First-principles data

r²SCAN+rVV10 gives NaAc2US6 in R3, rhombohedral a modulus of the U atomic spin moment with SO coupling of 1.06 μ_B. r²SCAN+rVV10 predicts that RbPaTe2Cl in P21/m, monoclinic has a modulus of the Pa atomic spin moment with SO coupling of 0.88 μ_B. DFT (r2SCAN) predicts that CoIr2Ga4 in R-3m has a modulus of the Co atomic spin moment with SO coupling of 1.27 μ_B and a net spin magnetic moment including spin–orbit interaction of 1.10 μB per formula unit. DFT (r2SCAN) gives Co5Ir in P-62m, hexagonal a modulus of the Co atomic spin moment with SO coupling of 1.94 μ_B, a modulus of the Ir atomic spin moment with SO coupling of 0.66 μ_B and a net spin magnetic moment including spin–orbit interaction of 9.65 μB per formula unit. r²SCAN+U predicts that SrWF6 in P-1, triclinic has a modulus of the W atomic spin moment with SO coupling of 0.90 μ_B. r²SCAN+U gives CrSnAsO6 in P42nm, tetragonal a modulus of the Cr atomic spin moment with SO coupling of 2.43 μ_B. r²SCAN+U gives Ba2AlWO6 in I4/mmm a modulus of the W atomic spin moment with SO coupling of 0.40 μ_B. DFT (r2SCAN) predicts that Ta6VFe5 in Cmmm, orthorhombic has a modulus of the Ta atomic spin moment with SO coupling of 0.30 μ_B, a modulus of the V atomic spin moment with SO coupling of 0.50 μ_B and a net spin magnetic moment including spin–orbit interaction of 5.23 μB per formula unit. r²SCAN+U predicts that NaWF5 in C2/c, monoclinic has a modulus of the W atomic spin moment with SO coupling of 0.87 μ_B. DFT (r2SCAN) predicts that Co2Ni5Ir in Immm, orthorhombic has a modulus of the Co atomic spin moment with SO coupling of 2.03 μ_B, a modulus of the Ni atomic spin moment with SO coupling of 0.84 μ_B, a modulus of the Ir atomic spin moment with SO coupling of 0.57 μ_B and a net spin magnetic moment including spin–orbit interaction of 8.23 μB per formula unit. r²SCAN+U gives cubic double perovskite Sr2CrTaO6 a modulus of the Cr atomic spin moment with SO coupling of 2.37 μ_B. DFT (r2SCAN) predicts that Fr2CdZn3F12 in R-3m, rhombohedral has a modulus of the Zn atomic spin moment with SO coupling of 0.21 μ_B and a net spin magnetic moment including spin–orbit interaction of 1.99 μB per formula unit. DFT (r2SCAN) predicts that NaFeTiTe3 in P-1, triclinic has a modulus of the Fe atomic spin moment with SO coupling of 3.07 μ_B and a modulus of the Ti atomic spin moment with SO coupling of 0.57 μ_B. DFT (r2SCAN) predicts that BaYb6Si7O24 in P21/m has a modulus of the Yb atomic spin moment with SO coupling of 0.87 μ_B and a net spin magnetic moment including spin–orbit interaction of 1.83 μB per formula unit. r²SCAN+U predicts that Fr3Pu2Cl8 in P-1 has a modulus of the Pu atomic spin moment with SO coupling of 4.94 μ_B and a net spin magnetic moment including spin–orbit interaction of 10.73 μB per formula unit. DFT (r2SCAN) predicts that Fe2Ni2Ir5 in C2/m, monoclinic has a modulus of the Fe atomic spin moment with SO coupling of 3.15 μ_B and a modulus of the Ni atomic spin moment with SO coupling of 0.73 μ_B.